Calculated properties

Task: estimate the HSE06 hybrid DFT result for a complex of a substitutional Ge impurity at the Al site and a vacancy on the N sublattice (Ge_Al–V_N) in w-AlN (charge -3, spin 1/2, about Cs symmetry, nucleus: Al with 4 N at 1.83 to 2.02 Å, 2.77 Å from the atom with the most spin) (remark: the isotropic part lacks core polarization).
Answer: ²⁷Al isotropic hyperfine coupling constant -5.38 MHz and axial part b of the aluminum-27 hyperfine interaction (A∥ = A_iso + 2b) 0.14 MHz

Task: estimate the PBEsol on HSE06 geometries result for Y on Al's site next to Zr on Al's site in α-Al2O3 (R-3c) (charge -1, spin 1, about C1 symmetry, nucleus: Al with 6 O at 1.84 to 2.02 Å, 3.55 Å from the atom with the most spin) (remark: the isotropic part lacks core polarization).
Answer: ²⁷Al isotropic hyperfine coupling constant 13.1 MHz and axial part b of the aluminum-27 hyperfine interaction (A∥ = A_iso + 2b) 0.65 MHz